Calculated properties

| Compound | Space group | Functional | Magnetic moment [μB per atom] |
|---|---|---|---|
| monoclinic KLi2Be3P3 | P21/m, No. 11 | DFT (r2SCAN) | 0.00 |
| monoclinic BaLaMgTaO6 | P21/m, No. 11 | DFT (r2SCAN) | 0.00 |